{"compound": "Cd2SO6H2", "space_group": "C2/c, #15", "system": "(001) slab", "method": "r2SCAN", "ionization potential [eV]": 7.09}
{"compound": "Ra3CdO4", "space_group": "R-3c", "system": "(0001) surface", "method": "r2SCAN", "ionization potential [eV]": 2.95}
{"compound": "In2MgGeN4", "space_group": "I-42m, #121", "system": "(102) slab", "method": "r2SCAN", "ionization potential [eV]": 5.05}
{"compound": "Gd2ZnTiO6", "space_group": "P21/c", "system": "(111) surface", "method": "r2SCAN", "ionization potential [eV]": 6.28}
{"compound": "thortveitite-type Sc2Ge2O7", "space_group": "C2/m", "system": "(110) surface", "method": "r2SCAN", "ionization potential [eV]": 7.68}
{"compound": "Na2SnB2O6", "space_group": "R-3, #148", "system": "(0001) slab", "method": "r2SCAN", "ionization potential [eV]": 4.48}
{"compound": "ZrZnCs2Se4", "space_group": "Fddd, #70", "system": "(001) slab", "method": "r²SCAN+rVV10", "ionization potential [eV]": 4.85}
{"compound": "Ba5Co5O14", "space_group": "P-3m1", "system": "(0001) surface", "method": "r2SCAN", "ionization potential [eV]": 4.57}
{"compound": "dysprosium oxysulfate", "space_group": "C2/c, #15", "system": "(310) slab", "method": "r2SCAN", "remark": "4f levels left out", "ionization potential [eV]": 6.97}
{"compound": "SrZn2As2", "space_group": "P-3m1", "system": "(10-11) surface", "method": "r2SCAN", "ionization potential [eV]": 3.78}
{"compound": "InZnAgTe3", "space_group": "Cm, #8", "system": "(010) slab", "method": "r²SCAN+rVV10", "ionization potential [eV]": 5.30}
{"compound": "Al3O3N", "space_group": "R-3m, #166", "system": "(01-12) slab", "method": "r2SCAN", "ionization potential [eV]": 5.50}
{"compound": "Ga3CuAs2Se2", "space_group": "P-4m2, #115", "system": "(001) slab", "method": "r²SCAN+rVV10", "ionization potential [eV]": 5.80}
{"compound": "Cd2SeS", "space_group": "P3m1, #156", "system": "(11-20) slab", "method": "r2SCAN", "ionization potential [eV]": 6.09}
{"compound": "SnAg3Te3", "space_group": "P2_1/c, #14", "system": "(100) slab", "method": "r2SCAN", "ionization potential [eV]": 5.42}
{"compound": "Al4SiO8", "space_group": "C2/m, #12", "system": "(20-1) slab", "method": "r2SCAN", "ionization potential [eV]": 8.50}
{"compound": "chromium(II) orthosilicate", "space_group": "Fddd, #70", "system": "(111) slab", "method": "r2SCAN", "ionization potential [eV]": 3.98}
{"compound": "molybdenum trichloride", "space_group": "P6_3/mcm, #193", "system": "(10-10) slab", "method": "r²SCAN+U+rVV10", "ionization potential [eV]": 7.56}
{"compound": "ScAl3N4", "space_group": "I-42m", "system": "(102) surface", "method": "r2SCAN", "ionization potential [eV]": 5.07}
{"compound": "Pb3Sr2O8", "space_group": "C2/m, #12", "system": "(31-1) slab", "method": "r2SCAN", "ionization potential [eV]": 6.35}
{"compound": "Ca4TeSe3", "space_group": "R3m", "system": "(11-20) surface", "method": "r2SCAN", "ionization potential [eV]": 5.23}
{"compound": "tetragonal lanthanum vanadate", "system": "(100) slab", "method": "r2SCAN", "ionization potential [eV]": 7.24}
{"compound": "Pm2O3", "space_group": "Ia-3", "system": "(111) surface", "method": "r²SCAN+rVV10", "remark": "4f levels left out", "ionization potential [eV]": 5.43}
{"compound": "NaSi2N3", "space_group": "Cmc21", "system": "(110) surface", "method": "r2SCAN", "ionization potential [eV]": 4.54}
{"compound": "double perovskite MnMgLa2O6", "system": "(11-2) slab", "method": "r²SCAN+U", "ionization potential [eV]": 6.22}
{"compound": "distrontium cerate", "space_group": "Pbam, #55", "system": "(111) slab", "method": "r2SCAN", "ionization potential [eV]": 4.25}
{"compound": "bismuth oxysulfide", "space_group": "Pnnm, #58", "system": "(010) slab", "method": "r²SCAN+rVV10", "ionization potential [eV]": 5.70}
{"compound": "Gd3WO9B", "space_group": "P6_3, #173", "system": "(11-20) slab", "method": "r2SCAN", "ionization potential [eV]": 5.44}
{"compound": "Hg5TeS4", "space_group": "P3m1, #156", "system": "(11-20) slab", "method": "r²SCAN+rVV10", "ionization potential [eV]": 5.15}
{"compound": "Cd2Na3Cl7", "space_group": "Cmc2_1, #36", "system": "(100) slab", "method": "r2SCAN", "ionization potential [eV]": 7.30}
{"compound": "cobaltite (cobalt sulfarsenide)", "system": "(010) slab, without spin polarization", "method": "r2SCAN", "ionization potential [eV]": 5.55}
{"compound": "Cs2PaF7", "space_group": "C2/c", "system": "(10-1) surface", "method": "r2SCAN", "ionization potential [eV]": 7.71}